{"formula": "Re3Cl8F", "sg": "P1", "case": "close pair", "xc": "r2SCAN+rVV10", "minimum F–F separation [Å]": 2.751}
{"formula": "Rb2Sr4Bi2O9F", "sg": "Cm", "case": "two widely spaced dopants", "xc": "r²SCAN", "minimum F–F separation [Å]": 5.909}